Simulation summary

According to r2SCAN, Ni2Pd2GeSi (P4mm) has a shear modulus of elasticity of 67.5 GPa, an elastic modulus (E) of 181 GPa, a Poisson ratio of 0.34, a mass per unit volume of 9.15 g/cc, a modulus of hydrostatic compression of 186 GPa and a universal anisotropy index A^U of 0.62. At the r2SCAN level, triclinic BiSmCaSrO₆ (P1̄) shows an n-type DOS effective mass of 0.64 m_e, an effective density of states for electrons at room temperature of 1.3e+19 per cm³, a gap to the next-higher conduction band of 0.07 eV, a hole effective mass mp* of 2.8 m_e, a density-of-states mass md* for holes of 5.0 m_e and a valence-band effective DOS at room temperature of 2.8e+20 per cm³. At the r2SCAN level, Hf2Fe2Al (Immm) shows an average Hf Bader charge of 1.33 e, an average Fe Bader charge of -1.73 e and an average Al Bader charge of 0.81 e. At the r2SCAN level, monoclinic SnRu₂La₆ (C2/m) shows a DOS(EF) of 0.78 per eV per atom.